{"compound": "NbBiLi2O6", "space_group": "#148", "system": "+0.5% (0001) biaxial strain", "method": "r2SCAN meta-GGA", "calculated minimum vertical band gap [eV]": 1.781}
{"compound": "Ga2AlSbAs2", "space_group": "P3m1", "method": "PBE0", "calculated minimum vertical band gap [eV]": 1.176}
{"compound": "Zr2Se3S", "system": "isolated sheet", "method": "HSE06 hybrid DFT", "calculated minimum vertical band gap [eV]": 1.254}
{"compound": "InGaS2", "system": "sheet, +0.5% biaxial strain in its plane", "method": "HSE06 hybrid DFT", "calculated minimum vertical band gap [eV]": 3.081}